crystal & space group & case & method & remark & result \\
\hline
Cu$_3$Pt$_6$WMo$_2$ & Cmmm & - & r2SCAN+SOC & doubtful: it includes the strain energy of another functional's geometry & formation energy -0.28 eV/atom \\
Zr2NbIn & P4/mmm & - & rMS-RPBEl & - & density of states within about 0.2 eV of the Fermi level 1.009 states/eV per atom; mean Fermi velocity 3.464 10⁵ m/s \\
CaMoO4 & C2/c & Sc substituting for Mo, 1 in 4 & DFT (PBEsol) & - & net spin moment of the cell 3 μB; largest spin moment on one atom 0.497 μB \\
Ba2Cu2HfS5 & C2/m & (010) surface, 7.8 Å film & r2SCAN meta-GGA & - & calculated band gap 1.65 eV \\
AlZr$_4$ & I4/m & (110) surface plane, 9.9 Å thick film & HSE06 hybrid DFT & - & density of states within about 0.2 eV of the Fermi level 1.015 states/eV per atom \\
PdPt$_6$CaSr$_2$B$_2$ & P$\bar{1}$ & neutral Pt vacancy (VPt), 36 atoms/cell & DFT (PBEsol) & - & density of states within about 0.4 eV of the Fermi level 0.259 states/eV per atom \\
ZnCu$_3$Ca$_2$Ge$_4$ & P$\bar{4}$m2 & neutral Ca-on-Cu antisite defect (CaCu) (4-fold site), 30 atoms/cell & r2SCAN meta-GGA & - & mean outward shift of the defect site's first shell of neighbours 0.244 Å; largest shift of a host atom 0.252 Å \\
Zr6FeSb2 & P31m & Sc substituting for Zr (14-fold site), 1 in 18 & r2SCAN+SOC & doubtful: it includes the strain energy of another functional's geometry & substitution energy 0.07 eV \\
FeNb$_8$ & Fmmm & (001) surface plane, 13.6 Å thick film & MEAM (force field) & - & surface energy 2.27 J/m2 \\
Ti$_3$NbHfC$_5$ & I4mm & Zr replacing Hf (ZrHf), 1 out of 5 & DFT (PBEsol) & - & substitution energy 0.28 eV \\
SnPd$_2$Se$_3$ & P$\bar{3}$m1 & (0001) surface plane, 10.0 Å thick film & PET-OMat-S (machine-learned potential) & - & surface energy 0.25 J/m2 \\
CuAu-I-type MnPt & - & W replacing Pt (WPt), 1 out of 16 & DFT (PBEsol) & doubtful: the run may have ended in a false, metastable or unconverged electronic or spin state & lattice constant a 2.726 Å; lattice constant c 3.717 Å; mean distance from the doped site to its 12 nearest neighbours 2.692 Å; change in volume per atom -0.564 % \\
indium sulphide (In$_2$S$_3$) & R$\bar{3}$c & Ir replacing In (IrIn), 1 out of 12 & HSE06 hybrid DFT & doubtful: it includes the strain energy of another functional's geometry & substitution energy 0.61 eV \\
In$_3$AsSSe$_2$ & Pmn2$_1$ & (100) surface plane, 6.2 Å thick film & HISS & - & calculated smallest direct gap 2.276 eV \\
AlAgYLa & P4mm & - & r2SCAN+SOC & - & density of states within about 0.2 eV of the Fermi level 0.674 states/eV per atom; mean Fermi velocity 3.434 10⁵ m/s \\
CuAu$_{11}$Sr & P$\bar{1}$ & neutral Au vacancy (VAu) (next to 9 Au and 1 Cu), 26 atoms/cell & r2SCAN+SOC & doubtful & density of states within about 0.4 eV of the Fermi level 0.267 states/eV per atom \\
Cd$_4$KRbCs$_2$P$_4$ & C2/m & - & PET-OMat-S (machine-learned potential) & - & volume 31.9 Å³/atom \\
MoAl5 & P6322 & V substituting for Mo, 1 in 6 & HSE06 hybrid DFT & - & substitution energy 0.52 eV \\
CoPt2 & I4/mmm & (110) surface, 7.6 Å film & HSE06 hybrid DFT & - & calculated band gap 0.00 eV \\
Ga$_6$InP$_2$N$_2$Sb$_3$ & Cm & - & PET-OMat-S (machine-learned potential) & - & volume 21.6 Å³/atom \\
Zr$_2$N$_2$Se & P6$_3$/mmc & - & r2SCAN meta-GGA & - & formation energy -1.90 eV/atom \\
AlAu$_8$Pd$_2$ & C2/m & - & PET-MAD-S 1.6 (machine-learned potential) & without LO-TO splitting & highest zone-center phonon 181 cm-1 \\
InFeHf$_2$ & P4/mmm & - & TASK & - & density of states within about 0.4 eV of the Fermi level 0.694 states/eV per atom \\
Y2Sc3AlN6 & Pm & P substituting for N (site 1 of 6), 1 in 12 & DFT-LDA & - & calculated gap between filled and empty levels 0.125 eV \\